Simulation summary

BaCuZnAl (space group R3m, no. 160)
functional: DFT-r2SCAN
remark: without LO-TO splitting
highest optical phonon frequency at Γ: 304 cm-1

RbNiSe2 (space group I-4m2, no. 119)
functional: DFT-PBEsol
remark: without LO-TO splitting
highest optical phonon frequency at Γ: 292 cm-1